TASK on r2SCAN geometries run on CdTe (F-43m) with Cl on 1.56% of the Te sites (2.3×10²⁰ cm⁻³), periodic array of neutral dopants, at the undoped r2SCAN+rVV10 lattice, no spin-orbit coupling (remark: the same calculation in HSE06 missed its lab check) finished: theoretical band gap change of the undoped host at the same electron concentration in a jellium background = -0.016 eV, optical band gap widening (undoped host, same electron concentration, jellium background) = 0.718 eV, optical mass of the pristine host at the same free-electron density with compensating jellium = 0.296 m₀, unscreened free-carrier plasma energy of the undoped crystal with as many electrons and a uniform neutralising background = 1.02 eV
LAK on r2SCAN geometries run on Zn₂SnO₄ (P₄₁₂₂) doped with Ge on 3.12% of the Zn sites (7.7×10²⁰ cm⁻³), charge-neutral periodic doping, site bonded to 6 oxygen atoms, cell fixed to the undoped r2SCAN lattice, dopant site symmetry 2, no spin-orbit interaction (remark: the same calculation in HSE06 missed its lab check; another form is close in energy, and other methods may prefer it) finished: theoretical band gap change of the undoped host at the same electron concentration in a jellium background = -0.008 eV, optical band gap widening (undoped host, same electron concentration, jellium background) = 1.353 eV, optical mass of the pristine host at the same free-electron density with compensating jellium = 0.465 m₀, unscreened free-carrier plasma energy of the undoped crystal with as many electrons and a uniform neutralising background = 2.14 eV